{"compound": "InC2", "space_group": "P21/m", "method": "r2SCAN+rVV10", "E_f [eV per atom]": 0.02}
{"compound": "Ac2FeAlO6", "space_group": "R-3", "method": "r2SCAN+U", "calculated smallest direct gap [eV]": 2.58}
{"compound": "wurtzite cobalt(II) oxide", "space_group": "P63mc", "method": "r2SCAN+U+rVV10", "net magnetization [μB/atom]": 0.00}
{"compound": "GeRu2O7", "space_group": "Fmmm", "method": "r2SCAN+rVV10", "E_f [eV per atom]": -1.19}
{"compound": "Ba2BiInO6", "space_group": "Fm-3m", "method": "r2SCAN", "compression modulus [GPa]": 131}
{"compound": "ZnAu3GaSe4", "space_group": "P21", "method": "r2SCAN+rVV10", "calculated smallest direct gap [eV]": 1.62}
{"compound": "Y2Sc2ZrP3", "space_group": "P212121", "method": "r2SCAN+rVV10", "E_f [eV per atom]": -1.34}
{"compound": "Cs3Fe3Os4O16", "space_group": "P-43m", "system": "transition: Curie", "method": "r2SCAN+U fit to orders", "TC^MFA (total-energy mapping) [K]": 1246, "Curie-Weiss temperature from energy mapping [K]": -1498, "magnon bandwidth W from a fit to the energies of magnetic configurations [meV]": 179, "spin-wave stiffness D from energy mapping [meV Å²]": 2397}
{"compound": "Sr4MgPdSi2(110) slab", "space_group": "I4/mcm", "method": "r2SCAN", "E_surf [J/m2]": 0.73}
{"compound": "W2MnB2(310) slab", "space_group": "P4/mbm", "method": "r2SCAN", "E_surf [J/m2]": 3.35}
{"compound": "CsMn2SbBr2", "space_group": "Cm", "method": "r2SCAN", "remark": "the magnetic order is undecided", "max. atomic moment [μ_B]": 4.35, "μ_0M_s [T]": 0.19, "absolute DOS spin polarization at EF [%]": 17, "FM stabilisation energy against the most favourable competing order [meV per magnetic atom]": -127}
{"compound": "LiCaSeI", "space_group": "P63mc", "method": "r2SCAN", "volume [Å3/atom]": 29.1}